Crystal & Case & Functional & Length of the newly formed Si–H bond in the product [angstrom] \\
\hline
Si(110), with one F on each top Si atom & etch step (*Si)(*SiF)2SiF + H(g) → (*SiF)2SiHF + *Si• (H• breaking the Si-Si back bond), 1.25 nm² cell & r²SCAN+rVV10 & 1.49 \\